According to DFT-r2SCAN, Ta$_3$WMn$_4$ (Pmmm, no. 47) has a density of states at the Fermi energy of 0.30 per eV per atom.
At the DFT-r2SCAN level, ScCuGa2 (Cmcm) shows a R at λ = 450 nm of 49 %, a R at λ = 550 nm of 53 %, a R at λ = 633 nm of 54 % and a R at λ = 650 nm of 54 %.
At the r2SCAN shifted to the HSE06 gap + spin-orbit coupling level, SrMg$_2$I$_6$ (C2/m, no. 12) shows a long-wavelength refractive index of 1.99, an optical permittivity ε$_{opt}$ of 3.95, a RI at 589 nm of 2.05, a long-wavelength birefringence of 0.036, a Δn at 589 nm of 0.042 and a V$_d$ of 23.
At the r2SCAN+rVV10 shifted to the HSE06 gap level, Na$_3$CeNp$_2$Te$_6$ (C2/m, no. 12) shows a computed absorption onset energy minus bandgap of 0.53 eV, an energy at which direct absorption first reaches 10 per micrometre of 2.19 eV, a direct contribution to the absorption coefficient at 589 nm of 3.6 per μm and an ideal solar conversion efficiency of a 0.5 micron thick PV cell without phonon-assisted absorption of 16.6 %.
At the DFT-r2SCAN level, Sr$_3$Pd$_4$Sn$_2$ (C2/m, no. 12) (remark: metallic, and in good metals electrons carry most of the heat) shows a bulk/shear modulus ratio of 2.71, a P-wave velocity V$_P$ of 3.69 km/s, a transverse speed of sound of 1.83 km/s, an average speed of sound of 2.06 km/s, a Debye temperature of 209 K and a minimal lattice thermal conductivity (k$_{min}$) of 0.48 W/(m·K).
According to DFT-r2SCAN, TlCdZrF$_7$ (Cmcm, no. 63) has a magnitude of e²qQ/h at the Zr site of 9.98 MHz and a max. NQR freq. (Zr) of 2.91 MHz.
According to r2SCAN+rVV10 shifted to the HSE06 gap, RbCdInBr$_6$ (P312, no. 149) has an index of refraction at 589 nm for light polarized perpendicular to the c-axis of 1.87 and a RI at 589 nm (along c) of 1.85.
At the DFT-r2SCAN level, Mg$_2$PtCu (Fm-3m, no. 225) shows an absorptive part of the interband relative permittivity at 3 eV of 6.2 and an absorptive part of the interband relative permittivity at 5 eV of 3.5.
According to DFT-r2SCAN, Sc$_8$As$_3$PS$_4$ (R-3m, no. 166) has an average QTAIM charge of Sc of 1.67 e, an average QTAIM charge of As of -1.76 e, an average QTAIM charge of P of -1.89 e and an average QTAIM charge of S of -1.54 e.
According to DFT-r2SCAN, Cu$_6$ZnO$_8$ (Fm-3m, no. 225) has an average QTAIM charge of Cu of 1.15 e, an average QTAIM charge of Zn of 1.41 e and an average QTAIM charge of O of -1.04 e.
At the r2SCAN+rVV10 level, C$_4$H$_{20}$I$_8$N$_2$O$_4$Sb$_2$ (P2$_1$/c, no. 14) shows a magnitude of e²qQ/h at the Sb site of 69.6 MHz and a max. NQR freq. (Sb) of 20.2 MHz.
At the r2SCAN+rVV10 shifted to the HSE06 gap level, C6H18AsCl2NSi2 (P-1) shows a real part of the refractive index at 589 nm with the electric field 38° off the a axis of 1.64, an index of refraction at 50° to the b-axis for a wavelength of 589 nm of 1.71 and an index of refraction at 46° to the b-axis for a wavelength of 589 nm of 1.72.